First-principles data

| Compound | Space group | Method | Shear sound speed (polycrystalline) [km/s] | θD^el [K] |
|---|---|---|---|---|
| Ba2VO4 | I4/mmm | DFT (PBEsol) | 2.953 | 403.3 |
| HfPdSn | Cmcm | DFT (PBEsol) | 2.147 | 271.2 |
| Ag3NbSe2Te2 | Cmm2 | DFT (PBEsol) | 1.465 | 157.4 |
| Pb2Sn2SeS2Te | Cm | DFT (PBEsol) | 1.970 | 217.1 |